compound; space group; theory; result
KCdBe2F8; C2/m; DFT (r2SCAN); "nearest neighbours (Be–F) 1.52 Å; nearest neighbours (Cd–F) 2.24 Å; nearest neighbours (K–F) 2.85 Å"
Tl2Ag2ThS4; C2/m; r²SCAN+rVV10; "electron density of states mass 0.38 m_e; effective density of conduction states at 300 K 5.8e+18 per cm³; distance to the next conduction band 1.11 eV; hole mass 1.8 m_e; hole density of states mass 2.3 m_e; effective density of valence states at 300 K 8.5e+19 per cm³"
LaAg5Al2 intermetallic; Immm; DFT (r2SCAN); resistivity times mean free path along worst axis 16.6 ×10⁻¹⁶ Ω m²
C5H5N3O4; P21/c; r²SCAN + spin-orbit coupling; "valence spin splitting 0.00 meV; valence spin splitting coefficient α 0.00 eV Å; conduction spin splitting 0.00 meV; conduction spin splitting coefficient α 0.00 eV Å"
SrMoON2; P1; DFT (r2SCAN); mean electron effective mass 1.20 m_e
SrHf(BO3)2; R-3; DFT (r2SCAN); "mean Bader charge (Sr) 1.70 e; mean Bader charge (Hf) 2.80 e; mean Bader charge (B) 2.42 e; mean Bader charge (O) -1.56 e"
C6H5NO5S; P-1; r²SCAN+rVV10; mean electron effective mass 5.90 m_e
YHf2P3 (yttrium hafnium phosphide); Immm; DFT (r2SCAN); "states at Fermi level with spin-orbit coupling 0.32 per eV per atom; cohesive energy with spin-orbit coupling 5.90 eV/atom"
TlCdF3 (thallium cadmium fluoride); R3c; DFT (r2SCAN); "mean Bader basin volume (Tl) 27.7 Å³; mean Bader basin volume (Cd) 13.7 Å³; mean Bader basin volume (F) 14.4 Å³"
Ca2Sc4As3O2; I4/mmm; DFT (r2SCAN); "mean Bader basin volume (Ca) 14.2 Å³; mean Bader basin volume (Sc) 11.1 Å³; mean Bader basin volume (As) 35.6 Å³; mean Bader basin volume (O) 13.6 Å³"
TiTa3Cr8; P3m1; DFT (r2SCAN); "reflectance (450 nm) 64 %; reflectance (550 nm) 62 %; reflectance (633 nm) 61 %; reflectance (650 nm) 61 %"
Nb3V2Mo3 intermetallic; Immm; DFT (r2SCAN); "field gradient Vzz (V) -0.14 ×10²¹ V/m²; field gradient's asymmetry (V) 0.34; quadrupole coupling size (V) 0.178 MHz; highest NQR line (V) 0.038 MHz"
Sc3ZrBi4; Cmmm; r²SCAN+rVV10; "reflectance (450 nm) 46 %; reflectance (550 nm) 46 %; reflectance (633 nm) 47 %; reflectance (650 nm) 47 %"
C13H18N6O; P-1; r²SCAN+rVV10 shifted to the HSE06 gap; "onset of direct absorption at 1 per μm 3.91 eV; calculated onset above band gap 0.01 eV; onset of direct absorption at 10 per μm 4.21 eV; direct absorption at 589 nm 0.00 per μm; efficiency of an ideal solar cell 0.5 μm thick by direct absorption 0.1 %"
Sc2AuGe2 (scandium gold germanide); P4/mbm; DFT (r2SCAN); "field gradient Vzz (Sc) -2.11 ×10²¹ V/m²; field gradient's asymmetry (Sc) 0.75; quadrupole coupling size (Sc) 11.2 MHz; highest NQR line (Sc) 2.26 MHz; field gradient Vzz (Ge) -12.3 ×10²¹ V/m²; field gradient's asymmetry (Ge) 0.04"
La3Ni4Zn4 intermetallic; Immm; DFT (r2SCAN); "reflectance (450 nm) 59 %; reflectance (550 nm) 61 %; reflectance (633 nm) 62 %; reflectance (650 nm) 62 %"
Na2Ba6Cr2Ru2O17; P63/mmc; hybrid DFT (HSE06); calculated band gap 2.32 eV
TlCuPuSe3 (thallium copper plutonium selenide); Cmcm; r²SCAN+rVV10; "site moments (Cu) -0.12 μB; site moments (Pu) 4.28 μB"
CsRb2K2ReO6; C2/m; DFT (r2SCAN); mean electron effective mass 1.40 m_e
Fe5Si3; P63/mcm; DFT (r2SCAN); "reflectance (450 nm) 44 %; reflectance (550 nm) 49 %; reflectance (633 nm) 51 %; reflectance (650 nm) 51 %"
Li2H4TeO6; C2/c; r²SCAN+rVV10 shifted to the HSE06 gap; "refractive index at long wavelengths 1.71; electronic permittivity 2.93; refractive index at 589 nm 1.73; birefringence at long wavelengths 0.025; birefringence at 589 nm 0.024; Abbe number 55"
Sr2IrPt3Sb4; P-4m2; DFT (r2SCAN); "field gradient Vzz (Sr) -0.59 ×10²¹ V/m²; field gradient's asymmetry (Sr) 0.47; quadrupole coupling size (Sr) 4.36 MHz; highest NQR line (Sr) 0.714 MHz"
Cu2NiF8 (copper nickel fluoride); P21/c; r²SCAN+U; "site moments (Cu) 0.05 μB; site moments (Ni) 1.70 μB"
ScPtZn11 intermetallic; C2/m; DFT (r2SCAN); "mean Bader charge (Sc) 1.56 e; mean Bader charge (Pt) -1.31 e; mean Bader charge (Zn) -0.02 e"